Calculations on an atomically thin sheet of GeO with r²SCAN (remark: doubtful) yield a mean electron mass of 0.65 electron masses.